DFT results

PET-OMat-S (machine-learned potential) gives Hf₂AlAsTe₂ (space group P-4m2, #115) a formation energy per atom of -0.7 eV/atom. MACE-MPA-0 (machine-learned potential) predicts that PbSnSSe (space group Pmm2, #25) has a formation energy per atom of -0.5 eV/atom. MACE-MPA-0 (machine-learned potential) gives Mg₂AuAgCd₂ (space group P-6m2, #187) a formation energy per atom of -0.2 eV/atom. GGA-PBE predicts that ordered ScTa₀.₅Nb₀.₅O₄ (space group P2, #3) (1:1 superlattice) (remark: doubtful: it includes the strain energy of another functional's geometry) has a formation energy per atom of -3.1 eV/atom. rev-vdW-DF2 predicts that Hf2S2TeSe (space group P3m1) (1 + 1 superlattice) has a formation energy per atom of -1.5 eV/atom. GGA-PBE predicts that FeRuCo₃Ni₃ (space group P-4m2, #115) (1:1 superlattice) has a formation energy per atom of 0.1 eV/atom. PET-OMat-S (machine-learned potential) predicts that ordered Zn₀.₂₅Cd₀.₂₅Hg₀.₅S (space group P3m1, #156) (2:2 superlattice) has a formation energy per atom of -0.4 eV/atom. LAK gives ordered SrZr₀.₅Ti₀.₅O₃ (space group Pmm2, #25) (remark: doubtful: it includes the strain energy of another functional's geometry) a formation energy per atom of -3.5 eV/atom. PET-OMat-S (machine-learned potential) gives Ti₂TaAlC₂ (space group P6₃/mmc, #194) a formation energy per atom of -0.8 eV/atom. PBEsol+D3(BJ) predicts that GeSSe (space group P3m1) has a formation energy per atom of -0.3 eV/atom. SCAN gives Ba₄BiSb (space group P4/mmm, #123) (2:2 superlattice) (remark: doubtful: it includes the strain energy of another functional's geometry) a formation energy per atom of -0.9 eV/atom. PBE+D3(BJ) predicts that a two-dimensional crystal of NbS₂ (niobium(IV) sulfide) has a formation energy per atom of -1.1 eV/atom. r²SCAN gives HCaOCl (space group P6₃mc, #186) a formation energy per atom of -2.4 eV/atom. PET-OMat-S (machine-learned potential) predicts that CoPtNi2 (space group P2/m) has a formation energy per atom of 0.0 eV/atom. LDA gives a two-dimensional crystal of WSe₂ (tungsten(IV) selenide) a formation energy per atom of -0.6 eV/atom. PET-OMat-S (machine-learned potential) gives ordered Zr₀.₅Ti₀.₅Si (space group Pmc2₁, #26) (4:4 superlattice) a formation energy per atom of -0.8 eV/atom. PET-MAD-S 1.6 (machine-learned potential) gives TaVNbCN2 (space group Amm2) (1 + 1 superlattice) a formation energy per atom of -0.9 eV/atom. MS2 gives AgAuCuIn (space group Pmm2, #25) (1:1 superlattice) (remark: doubtful: it includes the strain energy of another functional's geometry) a formation energy per atom of 0.0 eV/atom. LDA predicts that BaPtAs (space group P63/mmc) has a formation energy per atom of -1.0 eV/atom. GGA-PBE predicts that FeCoPdNi (space group Pmmm, #47) (remark: doubtful: it includes the strain energy of another functional's geometry) has a formation energy per atom of 0.0 eV/atom. LDA gives ordered In₀.₅Al₀.₅As₀.₅P₀.₅ (space group Pmm2, #25) (remark: doubtful: it includes the strain energy of another functional's geometry) a formation energy per atom of -0.3 eV/atom. GGA-PBEsol predicts that ordered Cd₀.₅Mg₀.₂₅Zn₀.₂₅S₀.₅Se₀.₅ (space group P3m1, #156) (1:1 superlattice) has a formation energy per atom of -0.8 eV/atom. LDA gives NbSiC₂ (space group P6₃mc, #186) (remark: doubtful: it includes the strain energy of another functional's geometry) a formation energy per atom of 0.1 eV/atom. PBE+D3(BJ) predicts that a two-dimensional crystal of ordered Zr₀.₅Ti₀.₅Br has a formation energy per atom of -0.9 eV/atom.